First-principles data

Q: What does r²SCAN give for Co4 Mn1 Nb1 [F-43m]?
A: The absorption cross section per unit volume of a small sphere in water from 400 to 700 nm is 11 μm²/μm³ and the absorption cross section per unit volume of a small sphere in water from 700 to 1350 nm is 3.9 μm²/μm³.

Q: What does r²SCAN give for FePtAl2 [P4/mmm]?
A: The absorption cross section per unit volume of a small sphere in water from 400 to 700 nm is 15 μm²/μm³ and the absorption cross section per unit volume of a small sphere in water from 700 to 1350 nm is 8.8 μm²/μm³.

Q: What does r²SCAN give for In1 Pt2 Sc1 [Cmcm]?
A: The absorption cross section per unit volume of a small sphere in water from 400 to 700 nm is 20 μm²/μm³ and the absorption cross section per unit volume of a small sphere in water from 700 to 1350 nm is 5.0 μm²/μm³.

Q: What does r²SCAN give for Au4 Mg2 Sr1 Zn1 [R-3m]?
A: The absorption cross section per unit volume of a small sphere in water from 400 to 700 nm is 14 μm²/μm³ and the absorption cross section per unit volume of a small sphere in water from 700 to 1350 nm is 3.4 μm²/μm³.

Task: estimate the r²SCAN result for TmHg [Pm-3m].
Answer: absorption cross section per unit volume of a small sphere in water from 400 to 700 nm 16 μm²/μm³ and absorption cross section per unit volume of a small sphere in water from 700 to 1350 nm 7.9 μm²/μm³

Task: estimate the r²SCAN result for Ga3 H2 V7 [Cmmm].
Answer: absorption cross section per unit volume of a small sphere in water from 400 to 700 nm 13 μm²/μm³ and absorption cross section per unit volume of a small sphere in water from 700 to 1350 nm 4.0 μm²/μm³

Q: What does r²SCAN give for Ba3 Cu2 In9 [Immm]?
A: The absorption cross section per unit volume of a small sphere in water from 400 to 700 nm is 15 μm²/μm³ and the absorption cross section per unit volume of a small sphere in water from 700 to 1350 nm is 4.6 μm²/μm³.

Task: estimate the r²SCAN result for LiIrPt2 [Cmmm].
Answer: absorption cross section per unit volume of a small sphere in water from 400 to 700 nm 13 μm²/μm³ and absorption cross section per unit volume of a small sphere in water from 700 to 1350 nm 2.2 μm²/μm³

Task: estimate the r2SCAN+rVV10 result for Bi2 Ca1 In2 [I4/mmm].
Answer: absorption cross section per unit volume of a small sphere in water from 400 to 700 nm 14 μm²/μm³ and absorption cross section per unit volume of a small sphere in water from 700 to 1350 nm 6.4 μm²/μm³

Task: estimate the r²SCAN result for Ir1 Pd2 Rh1 [R3m].
Answer: absorption cross section per unit volume of a small sphere in water from 400 to 700 nm 9.2 μm²/μm³ and absorption cross section per unit volume of a small sphere in water from 700 to 1350 nm 2.1 μm²/μm³

Task: estimate the r²SCAN result for NiZn15 [P-6m2].
Answer: absorption cross section per unit volume of a small sphere in water from 400 to 700 nm 7.0 μm²/μm³ and absorption cross section per unit volume of a small sphere in water from 700 to 1350 nm 3.6 μm²/μm³

Q: What does r2SCAN+rVV10 give for Bi6 La2 Sn1 [C2/m]?
A: The absorption cross section per unit volume of a small sphere in water from 400 to 700 nm is 13 μm²/μm³ and the absorption cross section per unit volume of a small sphere in water from 700 to 1350 nm is 3.9 μm²/μm³.